With r2SCAN+rVV10, we obtain for a surface Hf atom (bonded to 4 O, and to Cl of the adsorbate; 0.8 Å below the adsorbate-free surface's top heavy atom) beside reacted Cl2 (split into Cl (on Hf) and Cl (on O)) on bare monoclinic HfO2(001) (coverage 0.95 per nm²) (remark: the surface is metastable, as it has a lower form; other products may be lower) a min. Hf-O bond distance of 1.91 Å, a longest Hf–O bond length of 2.17 Å and a d(Hf–Cl_ads) of 2.38 Å. With PBEsol on HSE06 geometries, we obtain for a vacancy of Al next to interstitial H in theta-Al2O3 (C2/m) (charge 0, spin 1, on the Al site with 4 O at a mean 1.77 Å, about C1 symmetry, nucleus: Al with 6 O at 1.85 to 2.02 Å, 1.9 Å from the atom with the most spin, mean of 2 alike) (remark: the isotropic part lacks core polarization) a ²⁷Al isotropic hyperfine coupling constant of -11.8 MHz and a ²⁷Al anisotropic hyperfine constant b (A∥ = a + 2b) of 0.50 MHz. Calculations on the aqueous cleavage of the Si-Si bond of SiF3-Si(SiH3)(GeH3)2 (a cluster model of SiGe) by F⁻ (3 further explicit waters, etchant at 1 mol/L, associative path) with LC-ωPBE-D3(BJ)/SMD//B3LYP-D4 (remark: this method missed its lab check; in ωB97M-V/SMD it lies below a neighboring minimum, so is no barrier from that side) yield a ΔG‡ of TS4 (H transfer) measured from the separated reactants at 25 °C of 23.2 kJ/mol. With DD-PBE0 on HSE06 geometries, we obtain for N on O's site next to interstitial Li in β-Ga2O3 (C2/m) (charge +1, spin 1/2, on the O site with 3 Ga at a mean 1.87 Å, about C1 symmetry) a total spin population on the Ga atoms of -0.01 electrons, a total spin population on the Li atoms of 0.00 electrons, a total spin population on the N atoms of 0.89 electrons and a total spin population on the O atoms of 0.12 electrons. With ωB97M-V//ωB97X-D3(BJ), we obtain for gaseous WCl5(OtBu) (name: (tert-butoxo)pentachlorotungsten) (remark: not checked against measurements; far from the other functionals) an electron affinity (vertical) of 3.68 eV, an electron affinity (adiabatic) of 3.94 eV and an anion VDE of 4.12 eV. Calculations on atomic O on the Si-terminated C49-TiSi2(021) surface (axes a < c < b, 1.2 O atoms/nm², most stable site) with rev-vdW-DF2 (remark: the real surface would probably be partly covered by its own adatoms) yield a lowest of the three O normal-mode frequencies in a rigid host of 302 cm⁻¹, an O vibrational frequency (second highest of three modes, frozen lattice) of 339 cm⁻¹ and a frozen-host frequency of the hardest of the three vibrational modes of the oxygen atom of 587 cm⁻¹. With r2SCAN+rVV10, we obtain for a top Cr atom (originally bonded to 5 F) carrying 3 acac (the surface has 3 F fewer) on CrF3(01-12), fivefold site (1.27 nm² cell) (remark: a state may be metastable; crowded by its periodic images) a Bader net atomic charge (NAC) of Cr of 2.00 e, a Σq_Bader over the ligands of -1.53 e, a displacement of the Cr atom away from the surface of 1.99 Å, a shortest bond distance from the Cr atom to the surface of 1.97 Å and a number of bonds anchoring the chromium atom to the surface that remain of 3. With r2SCAN+rVV10//rev-vdW-DF2, we obtain for atomic H adsorbed on Si-terminated tetragonal MoSi2(112) precovered with 3.6 (Cp) per nm² (1.65 nm² cell) (remark: the same calculation in rev-vdW-DF2 missed its lab check on clean surfaces; the search may have missed a lower arrangement of the layer) a formation energy relative to H2(g) of -0.29 eV. Calculations on F on O's site next to Hf on Ge's site in α-quartz GeO2 (P3121) (charge 0, spin 1/2, about C1 symmetry, nucleus: O with 2 Ge at 1.74 to 1.77 Å, 1.77 Å from the atom with the most spin, the higher in isotropic coupling's size of 2 such) with HSE06 (remark: this charge is never the stable one) yield a l = 1 component of the spin population in the atom's PAW sphere of 0.113 electrons. With HSE06 on r2SCAN geometries, we obtain for an O atom (bonded to 4 In; 2.87 Å from the defect) at an O vacancy (charge 0; the missing O was bonded to 4 In; nearest metals In at 1.6 Å, In at 2.2 Å, In at 2.2 Å, In at 2.6 Å and In at 3.6 Å) in amorphous oxide of In and Ga in the atomic ratio 2:1 (remark: such values missed their lab check; a learned potential made the glass) a ¹⁷O quadrupolar coupling constant C_Q of 2.87 MHz. With HSE06 on r2SCAN geometries, we obtain for an In atom (bonded to 5 O; 3.00 Å from the defect) at interstitial H (charge -1; as a hydroxyl; nearest metals Ga at 2.3 Å, Ga at 2.4 Å, In at 2.8 Å, In at 3.0 Å and In at 3.1 Å) in amorphous oxide of In and Ga in the atomic ratio 3:1 (remark: such values missed their lab check, which had only other elements; a learned potential made the glass; it may ionize in a larger cell; metals trap two of the electrons, and in HSE06 such forms are almost never as stable as charge +1) a quadrupole coupling constant C_Q of ¹¹⁵In of 176 MHz. With HISS, we obtain for a Ti_Hf center in HfSiO4 (I41/amd, no. 141) (net spin 1 μB at charge -1 and 2 μB at charge -2) (remark: such values missed their lab check) a Franck–Condon relaxation energy in charge state -1 after a vertical transition from charge state -2 of 1.24 eV, a Huang–Rhys factor in charge state -1, starting from the geometry of charge state -2 of 25, an effective vibrational energy ħΩ of the charge -1 state along the -1/-2 configuration coordinate of 44 meV, a Franck–Condon relaxation energy in charge state -2 after a vertical transition from charge state -1 of 1.28 eV, a Huang–Rhys factor in charge state -2, starting from the geometry of charge state -1 of 27 and an effective vibrational energy ħΩ of the charge -2 state along the -1/-2 configuration coordinate of 40 meV. Calculations on a Re_Ce center in ceria (CeO2) (Fm-3m, no. 225) with HSE06 (remark: this charge state isn't settled) yield a distance between Re and its nearest neighbor O in the +3 charge state of 1.74 Å, a distance of the Re atom from the lattice site, charge +3 of 0.06 Å, a distance between Re and its nearest neighbor O in the +2 charge state of 1.80 Å, a distance of the Re atom from the lattice site, charge +2 of 0.23 Å, a distance between Re and its nearest neighbor O in the +1 charge state of 1.88 Å and a distance of the Re atom from the lattice site, charge +1 of 0.15 Å. Calculations on the etch step (*O)2Si(CH3)2 + HF(g) + NH3(g) → (*O)SiF(CH3)2 + *OH + NH3(g) (HF breaking the Si-O back bond, with NH3 as the proton's relay) on SiO2 (amorphous, Si-CH3 coverage 4.1 nm⁻²) (at the Si that starts bonded to O at 1.64, O at 1.65, C at 1.84 and C at 1.85 Å, whose 1.64 Å bond breaks, 1.45 nm² cell) with r2SCAN+rVV10 (remark: not checked against measurements; a better way to the gas may need less; may include the release of crowding strain; one patch of a glass that a learned potential made; one site of one small amorphous model) yield a desorption energy of the gas-phase product of 0.67 eV. With r²SCAN, we obtain for the Al_Y–H_i complex in cubic Y2O3 (Ia-3, no. 206) (charge +1, on the Y site with 6 O at 2.25 to 2.33 Å) a Q_O (Bader, single atom at r = 4.3 Å from the defect centre) of -1.47 e. Calculations on an N atom (in C6H18HfN3; bonded to 2 C and Hf; one of 3 alike) of the adsorbed product of the step O-H* + Hf(NMe2)4 → O-Hf(NMe2)3* + HNMe2 on ZnO(10-10) (wurtzite), hydroxylated, with 3.0 terminal OH/nm², 3.0 bridging OH/nm² and 3.0 H2O/nm² (coverage 0.75 per nm²) with r2SCAN+rVV10 (remark: the product may have lower forms) yield an internuclear distance of the nitrogen-carbon bond of 1.45 Å, an internuclear distance of the nitrogen-hafnium bond of 2.07 Å and a height z (z = 0 at the top heavy atom of the adsorbate-free surface) of 2.1 Å. With r2SCAN+rVV10, we obtain for a lone S ad-atom on Zn(0001) (remark: this method missed its lab check on barriers) a lowest hopping diffusion barrier of 0.388 eV. With harmonic transition-state theory on optB88-vdW//rev-vdW-DF2, we obtain for WO2Cl2* → WOCl2* + O* on the Si-terminated tetragonal WSi2(112) surface with 4.8 CH3/nm² preadsorbed (1.24 nm² cell) (remark: the same calculation in rev-vdW-DF2 missed its lab check on clean surfaces' barriers; the surface itself rearranges; the layer rearranges into a higher form than its reference, and a lower one may exist; the saddle has no imaginary mode on a rigid slab; may be too fast, as any rise to the separated fragments isn't counted) a log10 kf(200 °C) in s⁻¹ of 11.1, a log10 kf(300 °C) in s⁻¹ of 11.3 and a log10 kf(400 °C) in s⁻¹ of 11.4. Calculations on the splitting of adsorbed Rh(acac)(CO)2 into Rh(CH3C(O)CHC(CH2)O)(CO)2* and H* on Rh(111) with a preadsorbed Al density of 11.4 per nm² (1.57 nm² cell, acac: acetylacetonate) with rev-vdW-DF2 (remark: this method missed its lab check on clean surfaces' barriers; the surface itself rearranges; a bond is so stretched that an adsorbate may be little more than its pieces; it may split as it lands; the layer has a lower arrangement that the search missed; the search may have missed a lower arrangement of the layer; further bonds break past the saddle) yield an activation barrier relative to the adsorbed reactant of 1.29 eV. With transition-state theory on HSE06-D3(BJ)//r2SCAN+rVV10, we obtain for the ligand transfer F* + Hacac → acac* + HF, which hands acac to a top Ga atom (originally bonded to 5 F) on a-GaF3 (1.39 nm² cell) (remark: r2SCAN+rVV10 missed its lab check on barriers; a lower path may exist; one site of one small amorphous model; the products lie above the transition state) a lg(k/s⁻¹) at 150 °C, reactant already adsorbed of 2.8, a lg(k/s⁻¹) at 250 °C, reactant already adsorbed of 4.7 and a lg(k/s⁻¹) at 350 °C, reactant already adsorbed of 6.0. Calculations on tetragonal P42/nmc HfO2 with Y substituting 6.25% of the cation sites and H substituting 3.12% of the anion sites (stress-free, one quasi-random Hf30Y2O62H2 cell) with GGA-PBEsol (remark: not checked against measurements) yield a mean high-frequency relative permittivity of 5.17. With r2SCAN-D4/SMD//B3LYP-D4, we obtain for H3O⁺-mediated Si–N bond hydrolysis in SiF3–NHCH3 (SiCN cluster model) in aqueous solution (3 further explicit waters, etchant at 1 mol/L, associative path) (remark: this method missed its lab check; probably too high, as the hydronium must stay beside the bond) a Gibbs free energy of association of the separated reactants into the reactant complex at 25 °C of 34.3 kJ/mol, a Gibbs free energy of the first transition state (Si-O bond formation) relative to the separated reactants at 25 °C of 42.5 kJ/mol, a free-energy difference at 25 °C (first intermediate, an adduct, minus separated reactants) of -26.3 kJ/mol, a Gibbs free energy of the second transition state (H transfer) relative to the separated reactants at 25 °C of -29.3 kJ/mol, a Gibbs free energy of the second intermediate (adduct) relative to the separated reactants at 25 °C of -39.7 kJ/mol and a Gibbs energy ΔG at 25 °C of transition state 3 (silicon–nitrogen bond cleavage accompanied by hydrogen transfer) referenced to infinitely separated reactants of 12.2 kJ/mol. Calculations on the gas-phase reaction Cu(C5Me5)2 → Cu(C5Me5) + C5Me5 with a collision-limit estimate on ωB97M-V//PBE0-D3(BJ) (remark: not checked against measurements; the functionals disagree widely) yield a maximum possible log10 k∞ at 200 °C, k∞ in s⁻¹ of -3.6, a maximum possible log10 k∞ at 300 °C, k∞ in s⁻¹ of 0.4 and a maximum possible log10 k∞ at 400 °C, k∞ in s⁻¹ of 3.2. With PBEsol on HSE06 geometries, we obtain for the Al_Hf–Al_Hf complex in HfZrO4 (Pc, no. 7) (polar orthorhombic phase, Hf and Zr in alternate (001) planes, charge -1, spin 1/2, about C1 symmetry, nucleus: Hf with 7 O at 2.05 to 2.31 Å, 3.61 Å from the atom with the most spin) (remark: this charge is never the stable one; the isotropic part lacks core polarization) a ¹⁷⁷Hf Fermi contact hyperfine interaction of -8.59 MHz and an axial part (A∥ − A_iso)/2 of the ¹⁷⁷Hf hyperfine tensor of 0.53 MHz.